Crystal; Symmetry; Case; measured; Functional; Result
Pd5Co4; I4/mmm, no. 139; -; -; r2SCAN; "largest atomic moment 2.17 μB; magnetisation 0.93 T; size of the spin polarisation at Fermi level 53 %; lead of parallel spins over the best other order 34 meV per magnetic atom"
Y3Ga5O12; Ia-3d; -; band gap = 6.6 eV (garnet, 298 K); HSE06; theoretical least direct gap 5.35 eV
ScRhSi2; Pnma; (110) surface; -; r2SCAN; surface energy 1.82 J/m2
Pb2Ca2TlTe5; I4/mmm, no. 139; -; -; r2SCAN; volume 33.8 Å³/atom